DFT results

tungsten digermanide [Pnma] by TM -> density of states within about 0.4 eV of the Fermi energy 0.136 states/eV per atom
La2CoNiN [P4/mmm], neutral nitrogen monovacancy, supercell size: 30 atoms by PBEsol -> density of states within about 0.4 eV of the Fermi energy 0.707 states/eV per atom
Ag15In4Sb [P4/mmm] by r²SCAN+D4 -> density of states within about 0.4 eV of the Fermi energy 0.283 states/eV per atom
La9Al3O2 [P-3m1], F substituting for O, 1 in 4 by HSE06 -> density of states within about 0.4 eV of the Fermi energy 0.693 states/eV per atom
Ca6Pd2Ge [P31m], Pt substituting for Pd, 1 in 6 by PBEsol -> density of states within about 0.4 eV of the Fermi energy 0.606 states/eV per atom
MgLa3Ag4 [P4/mmm], neutral magnesium-on-lanthanum antisite defect (12-fold site), supercell size: 32 atoms by r²SCAN+D3(BJ)+SOC -> density of states within about 0.4 eV of the Fermi energy 0.832 states/eV per atom
NbRuCo4 [F-43m] by MGGAC -> density of states within about 0.4 eV of the Fermi energy 0.932 states/eV per atom, near-EF spin polarization -48.46 %, maximum local spin moment 1.857 Bohr magnetons
ScPdIn5 [P4/mmm], neutral scandium monovacancy, supercell size: 28 atoms by HSE06 -> density of states within about 0.4 eV of the Fermi energy 0.295 states/eV per atom
HfNi2As2 [P-3m1], neutral hafnium monovacancy, supercell size: 30 atoms by AM05 -> density of states within about 0.4 eV of the Fermi energy 0.624 states/eV per atom
Zr5Pb3Sn [P6_3/mcm] by r2SCAN -> density of states within about 0.4 eV of the Fermi energy 0.571 states/eV per atom
SnSi3 [P3m1] by SG4 -> density of states within about 0.4 eV of the Fermi energy 0.097 states/eV per atom
Ba6ZnIn3Ge4 [C2] by r2SCAN -> density of states within about 0.4 eV of the Fermi energy 0.451 states/eV per atom, enthalpy of mixing ΔH_mix from the Immm end members Ba3Zn2Ge2 and Ba3In2Ge2 -0.630 meV per atom
Pd3Sn2S2 [I2_13], tin-site bismuth, 1-in-8 replacement by HSE06 -> density of states within about 0.4 eV of the Fermi energy 0.259 states/eV per atom
Zr5Ir3 [P6_3/mcm], zirconium-site hafnium (8-fold site), 1-in-20 replacement by HSE06 -> density of states within about 0.4 eV of the Fermi energy 0.694 states/eV per atom
Ca2Cu3ZnGa4 [P-4m2], neutral gallium-on-copper antisite defect (4-fold site), supercell size: 30 atoms by BEEF-vdW -> density of states within about 0.4 eV of the Fermi energy 0.392 states/eV per atom
Hf2Ti4In3 [C2/m] by HSE06 -> density of states within about 0.4 eV of the Fermi energy 0.551 states/eV per atom
Sn2GeSi [Pm] by r2SCAN -> density of states within about 0.4 eV of the Fermi energy 0.063 states/eV per atom
La2RuZn3 [R-3m] by LDA -> density of states within about 0.4 eV of the Fermi energy 0.791 states/eV per atom
Pt2TeSe [P-6m2] by HSE06 -> density of states within about 0.4 eV of the Fermi energy 0.445 states/eV per atom
ScZrPd6 [P4/mmm] by LDA (remark: doubtful) -> density of states within about 0.4 eV of the Fermi energy 0.374 states/eV per atom
Sr2Rh3Sn [R-3m] by r2SCAN -> density of states within about 0.4 eV of the Fermi energy 0.576 states/eV per atom
ZrTiN2 [P-3m1], neutral titanium-on-zirconium antisite defect (site 2 of 2), supercell size: 48 atoms by vdW-DF3-opt1 -> density of states within about 0.4 eV of the Fermi energy 0.392 states/eV per atom
WSiGe [Cmmm] by optPBE-vdW -> density of states within about 0.4 eV of the Fermi energy 0.199 states/eV per atom
Zr4C2SbAs [P-6m2], Pb substituting for As, 1 in 4 by PBEsol -> density of states within about 0.4 eV of the Fermi energy 0.459 states/eV per atom